Calculations on the Si-H pair (Si on Mo's site and interstitial H) in cubic Mo [Im-3m] (108-site supercell) with r²SCAN (remark: not checked against measurements) yield a binding energy Eb in the most energetically favorable arrangement identified (positive values indicate attraction) of 0.040 eV.
Calculations on the Ni-C pair (Ni on Cu's site and interstitial C) in Cu [Fm-3m] (108-site supercell, 4.03 Å apart, sharing 1 host neighbour, C beside 6 Cu) with r²SCAN (remark: not checked against measurements; may not be converged with the k-mesh) yield a binding energy (positive for attraction) of -0.006 eV.